First-principles data

Q: What does r2SCAN+rVV10 give for a neutral C atom on As's site in bare (110) face of GaAs with −3.0% strain parallel to the surface (lateral cell area of 1.27 nm²)?
A: The net atomic charge of C from Bader analysis, top layer is -1.24 e, the net Bader charge on the C atom in the second atomic layer is -1.47 e, the C Bader charge, third atomic layer is -1.45 e, the carbon Bader charge, fourth atomic layer is -1.45 e and the Bader atomic charge of C in layer 6 is -1.45 e.

Task: estimate the r²SCAN result for C in an interstitial position (C_i) in ordered Mg0.125Zn0.875Se (F-43m, cubic) (chemically ordered alloy).
Answer: Bader charge on C for defect charge state q = +2 -0.62 e, Bader charge on C for defect charge state q = +1 -0.74 e, Bader charge on C for defect charge state q = 0 -0.84 e and Bader charge on C for defect charge state q = -1 -0.92 e